HSE12s predicts that a (10-10)-oriented surface of YCoGa intermetallic [No. 189] (17.9 Å film) has a work function of 3.00 eV.

sX-LDA predicts that Ge_Bi in a sheet of SiBiTe3 (1 in 6) (remark: doubtful) has a work function of 5.52 eV.

DFT-PBEsol gives a (0 0 1)-oriented surface of Ca3RhCu intermetallic [No. 59] (19.4 Å film) a work function of 3.34 eV.

EV93 predicts that the (101) surface of Ba2CaCu2ZnO6 [P4/mmm] (3.7 Å film) has a work function of 3.16 eV.

BEEF-vdW gives a thin (100)-oriented layer of Co3PtNi2 intermetallic (about 11 Å thick (on the ordered crystal's own axes), with Fe for the outermost Ni) a work function of 4.49 eV.

HSE12s gives the (110) surface of Ba2IrAuGe [P4/nmm] (6.5 Å film) a work function of 2.50 eV.

r2SCAN+SOC gives the (100) surface of SrIn5 [Cmmm] (9.4 Å film) a work function of 3.71 eV.

DFT (r2SCAN) gives a (1 0 0)-oriented surface of HgCuAgSiS4 [No. 82] (11.0 Å film) a work function of 5.71 eV.

r2SCAN+D3(BJ)-ATM+SOC gives a (1 1 0)-oriented surface of Mg2AuAg intermetallic [No. 225] (11.5 Å film) a work function of 4.11 eV.

DFT-PBEsol predicts that the (11-20) surface of ZrTa2WC4 [R3m] (4.7 Å film) has a work function of 4.11 eV.

optB88-vdW gives a (1 0 0)-oriented surface of CaMg2Zn9 intermetallic [No. 12] (4.2 Å film) a work function of 3.22 eV.

HSE03 gives a (1 0 0)-oriented surface of CaAuCuGe2 (calcium gold copper germanide) [No. 119] (6.3 Å film) a work function of 4.07 eV.